Simulation summary

cubic InAl3As4 (P-43m), Ca dopant on an In site (Ca_In), atomically ordered alloy by DD-RSH-CAM (remark: this charge state isn't settled) -> distance from the Ca atom to its nearest neighbour, As (charge +1) 2.79 Å, displacement of the Ca atom from the lattice site (charge +1) 0.31 Å, distance from the Ca atom to its nearest neighbour, As (charge 0) 2.77 Å, displacement of the Ca atom from the lattice site (charge 0) 0.31 Å, distance from the Ca atom to its nearest neighbour, As (charge -1) 2.74 Å, displacement of the Ca atom from the lattice site (charge -1) 0.02 Å